formula & system & theory & remark & initial-state Hf 4f binding-energy shift from the perfect crystal (one atom 3.2 Å from the defect's centre) [eV] & initial-state Hf 4f binding-energy shift from the perfect crystal (one atom 4.1 Å from the defect's centre) [eV] & initial-state Hf 4f binding-energy shift from the perfect crystal (one atom 4.4 Å from the defect's centre) [eV] \\
\hline
monoclinic HfO$_2$ & In$_{\mathrm{Hf}}$-Nb$_{\mathrm{Hf}}$, charge 0 & DFT (r2SCAN) & such values missed their lab check, which had only other elements & 0.06 & -0.13 & 0.10 \\